Simulation summary

When N migration by the interstitial mechanism in MoP (P-6m2) (at the highest saddle for diffusion within the (001) plane, N next to 1 P and 2 Mo) is calculated with r2SCAN, the ħω of N (softer of two modes perpendicular to the path, fixed host) is 73 meV and the higher vibrational energy ħω of N perpendicular to the migration path (host atoms fixed) is 101 meV.
When an O atom (neighbours Zn at 1.96 Å (which has 4 O), Zn at 2.02 Å (4 O), In at 2.15 Å (5 O), In at 2.20 Å (5 O)) in amorphous oxide with a metal composition of In:Ga:Zn = 2:3:1 (quenched structure 1, no defects, broadening of 1 eV, energy axis shifted so the ZnO peak matches experiment) is calculated with LAK with a full core hole on r²SCAN geometries (remark: such values missed their lab check; a learned potential made the glass), the E_onset (O K-edge, σ = 0.25 Mb) is 531.74 eV, the O K-edge absorption centroid position in the 528–548 eV window is 538.58 eV, the O K-edge XAS peak position (1st of 3 peaks) is 532.9 eV, the E_peak (O K-edge XAS, 2nd of 3 peaks) is 535.2 eV and the O K-edge absorption peak energy (3rd of 3 peaks) is 545.9 eV.